Calculated properties

- MgO, N-on-O substitution, neutral, 1 unpaired electron, 1e20 defects/cm³: HSE06 (partly with r²SCAN force constants) + T-matrix and Boltzmann transport (remark: the same calculation in r2SCAN missed its lab check; leaves out scattering by the defect's spin or reorientation; the change in the bonds probably reaches beyond the atoms calculated) mean phonon relaxation rate due to defect scattering at 2 THz 0.56 ns⁻¹, mean phonon relaxation rate due to defect scattering at 3 THz 3.2 ns⁻¹, mean phonon relaxation rate due to defect scattering at 4 THz 12 ns⁻¹, mean phonon relaxation rate due to defect scattering at 6 THz 64 ns⁻¹, mean phonon relaxation rate due to defect scattering at 8 THz 60 ns⁻¹, mean phonon relaxation rate due to defect scattering at 12 THz 77 ns⁻¹
- silicon adatom on the silicon-terminated (111) face of C54-phase TiSi₂, ideal cut, with a the shortest axis and c the longest: r²SCAN + transition-state theory with r²SCAN vibrations (remark: this method missed its lab check on pure metals' adatoms; another, rearranged cut of this plane is lower; the path runs obliquely to this direction) log10 of the defect diffusion coefficient in cm²/s at 300 °C perpendicular to [1̄10] -7.9, log10 [δ_sD_s (cm³/s)] across [1̄10], 100 °C, stoichiometric compound -23.9, log10 [δ_sD_s (cm³/s)] across [1̄10], 300 °C, stoichiometric compound -19.0, log10 [δ_sD_s (cm³/s)] across [1̄10], 400 °C, stoichiometric compound -17.6
- amorphous InGaZnO4 of low density (5.53 g/cm³), O atom (bonded to 1 In and 2 Zn; 3.33 Å from the defect) at interstitial H (charge -1; as H on metal; nearest metals Ga at 1.7 Å, Zn at 1.8 Å, Zn at 2.1 Å, Zn at 3.3 Å and Ga at 3.7 Å): HSE06 on r²SCAN geometries (remark: such values missed their lab check; a learned potential made the glass; usually not the lowest form at this charge; includes a lasting rearrangement of the glass) ¹⁷O C_Q 4.43 MHz
- Cp adsorbed on Mo(110): rev-vdW-DF2 (remark: this method missed its lab check) formation energy with CH₄(g) and H₂(g) as reference states 3.50 eV